Task: estimate the RPBE//r2SCAN+rVV10 result for the reaction NH2* → NH2(g) (desorption of a radical) at a surface C atom on otherwise H-covered diamond(110) (a neighbouring C bears H, 1.07 nm² cell) (remark: not checked against measurements).
Answer: desorption energy 2.47 eV

Task: estimate the r2SCAN+rVV10 result for the reaction CH3* → CH3(g) (desorption of a radical) at a surface N atom on otherwise H-terminated InN(000$\bar{1}$) (H on three top atoms in four, a neighbouring N bears H, 1.30 nm² cell) (remark: not checked against measurements).
Answer: desorption energy 3.52 eV

Task: estimate the HSE06-D3(BJ)//r2SCAN+rVV10 result for the reaction Cl* → Cl(g) (desorption of a radical) at a surface In atom on otherwise unpassivated InP(110) surface (a neighbouring P bears nothing, 1.47 nm² cell) (remark: not checked against measurements).
Answer: desorption energy 2.45 eV

Task: estimate the RPBE//r2SCAN+rVV10 result for the reaction Cl* → Cl(g) (desorption of a radical) at a surface Ga atom on otherwise clean GaP(001)-2×4 with mixed dimers (a neighbouring P bears nothing, 2.36 nm² cell) (remark: not checked against measurements).
Answer: desorption energy 2.51 eV